PBEsol on rescaled r2SCAN geometries run on ZrN (space group #225), diffusion of interstitial chlorine, resting state: Cl_N + kicked-out N (remark: not checked against measurements; the small cell strains the interstitial, raising its energy; the small cell strains the saddle, raising its energy) finished: activation barrier for 3D migration neglecting zero-point vibrational energy = 2.18 eV, ZPE-corrected 3D migration barrier (ZPE from r2SCAN) = 2.17 eV
RPBE-D3(0) on r2SCAN+rVV10 geometries run on one HCl molecule on free-standing graphene with a six-atom hole (one ring) whose 6 rim atoms are replaced by N (remark: r2SCAN+rVV10 missed its lab check on the few such cases measured) finished: E_ad at the equilibrium physisorption distance (negative means bound) = -0.460 eV
HISS run on Si DB with Si_2O backbonding near the interface of HfO2/SiO2/Si(001), 0.5 Å into the Si from interface 4, the lower (001) face of Si against SiO2, total charge 0, reaction: among the atoms of Si-H + HF, a step that breaks Si-H, O-H and Hf-F and forms Si-F, Hf-H and H-H (remark: one path at one site in one model; the start differs between HSE06 and r2SCAN; not checked against measurements) finished: energy of the reaction's starting structure, taking the isolated uncharged passivated site plus HF in vacuum as zero = -1.96 eV
transition-state theory with Eckart tunneling on ωB97M-V//ωB97X-D3(BJ) run on gas-phase reaction MoCp2 + Si(NH2)4 → MoH(NHSi(NH2)3)Cp2, second reactant: a molecular model of an amino group; surface modeled: silicon nitride (remark: not checked against measurements; needs a change of spin, so may be far slower) finished: log10 of the per-collision reaction probability for the singlet pathway at 100 °C in the high-pressure limit = -15.4, log10 of the per-collision reaction probability for the singlet pathway at 200 °C in the high-pressure limit = -13.6, log10 of the per-collision reaction probability for the singlet pathway at 300 °C in the high-pressure limit = -12.4, log10 of the per-collision reaction probability for the singlet pathway at 400 °C in the high-pressure limit = -11.5
r2SCAN run on Cu (space group #225), decohesion at a (111) layer of silicon atoms substituting for copper, 4.52 Si atoms/nm² (1 per 4 primitive surface cells), charge-neutral supercell, cleaved between atomic layers 2.06 Å apart (remark: not checked against measurements) finished: rigid ΔW_sep per Si atom (doped minus pure crystal) = -0.48 eV, theoretical cohesive strength for rigid-block separation = 20.8 GPa, relative change in cohesive strength (peak traction) vs. the pure crystal = -6.5 %
rev-vdW-DF2 run on Langmuir–Hinshelwood step Al(CH3)2* + MoO2Cl2* → Al(CH3)2Cl* + MoO2Cl* on Mo(110) (remark: this method puts whole depositions too far uphill) finished: energy of reaction with all species adsorbed separately = 0.05 eV
transition-state theory on optB88-vdW//r2SCAN+rVV10 run on OH-terminated amorphous HfO2 (6.7 OH nm⁻²), reaction [C2H5O]* + HfI4 → I* + [C2H5O]HfI3 at a full inhibitor layer of ethanol (bound by EtOH + OH* → C2H5O* + H2O; 5.9 per nm²), less one molecule per cell,, supercell area 1.19 nm², p_gas = 10 Pa (remark: not checked against measurements; a lower path may exist; from a constrained structure, not a true saddle; in the adsorbed product the ligand only bridges to the surface; one patch of a glass that a learned potential made; the top may be a constrained point on the way into the layer; with estimated vibrations) finished: log10(net TOF / s⁻¹) at 150 °C, without competing reactions = 0.6, log10(net TOF / s⁻¹) at 250 °C, without competing reactions = 0.0, log10(net TOF / s⁻¹) at 350 °C, without competing reactions = -0.3
r2SCAN run on low-density a-InGaZnO4 model with ρ = 5.24 g·cm⁻³, In atom (bonded to 5 O; 2.76 Å from the defect) at interstitial H (charge +1; as a hydroxyl; nearest metals In at 2.8 Å, Zn at 2.9 Å, In at 3.0 Å, Zn at 3.0 Å and In at 3.1 Å) (remark: such values missed their lab check, which had only other elements; a learned potential made the glass; includes a lasting rearrangement of the glass) finished: ¹¹⁵In C_Q = 183 MHz, electric field gradient asymmetry parameter = 0.76
ωB97M-V/SMD//B3LYP-D4 run on aqueous cleavage of the Si-O bond of Si(CH=CH2)(OH)2-OSiH3 (a cluster model of a low-k film or a silane's monolayer) by HF2⁻, 3 additional explicit H₂O, etchant at 1 mol L⁻¹, associative reaction path (remark: this method missed its lab check; the change with temperature is unreliable) finished: maximum Gibbs energy rise from the reactants or any minimum to a later transition state at 80 °C = 60.9 kJ mol⁻¹, per-bond log10 TST rate (rate in s⁻¹) for 1 M etchant at T = 80 °C = 3.9
ωB97M(2)//PBE0-D3(BJ) run on gas-phase reaction V(NtBu)(OMe)3 → V(NtBu)(OMe)2 + OMe (remark: not checked against measurements) finished: bond dissociation enthalpy at 298 K = 377.4 kJ mol⁻¹
HSE06 ΔSCF run on SiO2 on relaxed Si0.75Ge0.25(001), Si atom (bonded to 4 O at 1.60 to 1.62 Å; 5.6 Å into the amorphous SiO2 from the interface) in a stack (remark: atoms' shifts narrowly missed their lab check; one small model of the interface; the alloy is an ordered stand-in; the frozen core made Si's shifts 12% too large in test molecules; includes this model's interface dipole) finished: Si 2p binding energy shift relative to the average inside the Si0.75Ge0.25 layer = 4.13 eV
B2GP-PLYP-D3(BJ)//ωB97X-D3(BJ) run on gas-phase dissociative electron attachment e⁻ + MoCpF → MoCp⁻ + F (remark: not checked against measurements) finished: thermochemical reaction threshold ΔE(0 K) = 5.68 eV